| formula | symmetry | method | result |
|---|---|---|---|
| BaAl2Te4 | No. 125 | r²SCAN+rVV10 | density 4.75 g/cm³; energy above competing phases -69 meV/atom; cohesive energy 3.88 eV/atom |
| Cs2MgMnF6 | No. 123 | r²SCAN+U | density 4.93 g/cm³; energy above competing phases 25 meV/atom |